{"compound": "RbKUO4", "space_group": "I4mm", "method": "r²SCAN", "magnitude of the K quadrupole coupling constant [MHz]": 1.11, "highest K NQR frequency [MHz]": 0.555, "V_zz(U) [×10²¹ V/m²]": 38.5, "asymmetry parameter of the electric field gradient at U": 0.00}
{"compound": "Sr3SnN", "space_group": "Pm-3m", "method": "r2SCAN+rVV10", "magnitude of the Sn spin magnetic moment with spin-orbit coupling [μB]": 0.00, "net spin moment with SOC [μB per formula unit]": 0.00}
{"compound": "C4H7N2O3PZn", "space_group": "P2_12_12_1", "method": "r2SCAN+rVV10", "energy spacing of the two uppermost valence bands [eV]": 0.00}
{"compound": "NbMoPt6", "space_group": "Pmm2", "method": "r²SCAN", "Re(ε) at 633 nm": 13, "absorptive part ε_2 of the complex permittivity for 633 nm light": 36}
{"compound": "Cs5AsS4Br2", "space_group": "Amm2", "method": "r2SCAN+rVV10", "effective mass of electrons [m₀]": 1.60}
{"compound": "C10H14B2Cl4CuN2O4", "space_group": "P-1", "method": "r2SCAN+rVV10", "magnetic polarization J [T]": 0.030}
{"compound": "Fe2Co", "space_group": "P-3m1", "method": "r²SCAN", "shear modulus of elasticity [GPa]": 114, "modulus of elasticity in tension [GPa]": 287, "Poisson's ratio": 0.26, "calculated density [g cm⁻³]": 8.27, "bulk modulus −V(∂P/∂V) [GPa]": 198, "A^U": 0.39}
{"compound": "Hf2ZnB2", "space_group": "Cmmm", "method": "r²SCAN", "elastic constant C11 [GPa]": 414, "elastic constant C12 [GPa]": 94.9, "elastic constant C13 [GPa]": 96.3, "elastic constant C22 [GPa]": 228, "elastic constant C23 [GPa]": 124, "elastic constant C33 [GPa]": 313}